Simulation summary

Q: What does SevenNet-0 (machine-learned potential) give for TlNa2KBrCl3 in Pm (+3% equibiaxial strain in (001), other strain components zero) (remark: without LO-TO splitting)?
A: The ω_max(Γ) is 142 cm-1.

Task: estimate the r2SCAN+D3(BJ) result for CaWO4 in I41/a.
Answer: average high-frequency dielectric constant 3.642, static refractive index n(0) averaged over directions 1.908 and signed birefringence (nε − nω) 0.013
As measured, it has an electronic permittivity of 3.65 (scheelite, in the basal plane), a refractive index of 1.92 (scheelite, at 589 nm, mean index) and a size of the birefringence of 0.016 (scheelite, at 589 nm, natural).

Q: What does r²SCAN give for Y5SbP4 in Immm?
A: The mass density is 4.716 g/cm3, the average nearest-neighbor distance is 2.843 Å, the a-axis lattice constant is 4.070 Å, the lattice parameter b is 5.818 Å, the c lattice constant is 20.52 Å and the mean P-site bond distance (CN = 6) is 2.874 Å.

Q: What does SevenNet-0+D3(BJ) (machine-learned potential) give for Mg4CsP2As in P4/mmm?
A: The C44 is 8.56 GPa, the ν (Hill average) is 0.213, the polycrystalline longitudinal sound velocity is 3.712 km/s, the aggregate shear-wave velocity VS is 2.241 km/s and the Debye characteristic temperature from elastic data is 252.8 K.

Task: estimate the AM05 result for Sr2Ru4Ge2AsP in Amm2 (-2% biaxial strain in the (100) plane).
Answer: DOS within ~0.2 eV of EF 0.445 states/eV per atom, E_strained − E_unstrained 10.32 meV per atom and mean in-plane stress σ∥ (positive = tensile) -4.672 GPa

Task: estimate the HSE result for RhCoZr2 in P4/mmm.
Answer: DOS within ~0.2 eV of EF 0.540 states/eV per atom, spin polarization near the Fermi level 37.43 %, G_VRH 53.93 GPa, VRH Young's modulus 144.5 GPa, C11 207.2 GPa and C12 143.6 GPa

Task: estimate the GGA-PBEsol result for CaCN2 (calcium cyanamide) in R-3m.
Answer: minimum optical phonon frequency ω_min at the Γ point (imaginary modes negative) 249.2 cm-1, mean κ_lat (T = 300 K) 15.06 W/m-K, lattice contribution to the thermal conductivity normal to the c axis at 300 K 15.18 W/m-K, lattice thermal conductivity κL along c at 300 K 14.82 W/m-K and average lattice thermal conductivity of the isotopically pure crystal at 300 K 15.26 W/m-K

Task: estimate the r²SCAN result for Al2GaSc3N6 in P3m1 (in the In3GaAl2N6 lattice).
Answer: minimum optical phonon frequency ω_min at the Γ point (imaginary modes negative) 70.46 cm-1

Task: estimate the PET-OMat-S (machine-learned potential) result for Cd4Co in I4/m (+1.5% biaxial strain in the (001) plane).
Answer: E_strained − E_unstrained 1.062 meV per atom and mean in-plane stress σ∥ (positive = tensile) 0.512 GPa

Task: estimate the GGA-PBEsol result for SnSc2Se4 in Fd-3m.
Answer: bulk elastic modulus 53 GPa

Q: What does GGA-PBEsol give for ZnInYLa in F-43m (remark: without LO-TO splitting)?
A: The ω_max(Γ) is 136 cm-1.

Task: estimate the PET-MAD-S 1.6 (machine-learned potential) result for SrAs3 (strontium triarsenide) in C2/m (in the BaAs3 lattice).
Answer: minimum optical phonon frequency ω_min at the Γ point (imaginary modes negative) 49.46 cm-1

Q: What does r2SCAN+D3(BJ) give for Al4S4BrClI2 in P1?
A: The minimum optical phonon frequency ω_min at the Γ point (imaginary modes negative) is 34.38 cm-1.

Q: What does PET-OMat-S (machine-learned potential) give for ZnTiZr in I4mm?
A: The G_VRH is 45.79 GPa, the VRH Young's modulus is 118.7 GPa, the C11 is 146.8 GPa, the C12 is 62.25 GPa, the C13 is 82.13 GPa and the C33 is 127.9 GPa.

Q: What does GGA-PBEsol give for InB2P3 in P3m1?
A: The atomic volume is 15.2 Å3/atom.

Q: What does AM05 give for Sn3Ta4Sc4Ge in I4mm (remark: doubtful: it includes the strain energy of another functional's geometry)?
A: The E_f is -0.44 eV/atom.